Simulation summary

Task: estimate the LDA result for a neutral Cs interstitial (Cs_i) in tetragonal CuPdCs2Cl6 in No. 139 (30-atom supercell, referenced to the pure elements) (remark: doubtful: it includes the strain energy of another functional's geometry).
Answer: formation energy -1.4 eV